Within PBE+D3(BJ), BaSrH3NO6 (space group P-6) (remark: doubtful: the cell and its end members may not have kept one structure) is found to have an energy of mixing from Sr2H3NO6 and Ba2H3NO6 in the P-62m structure of 2.961 meV/atom.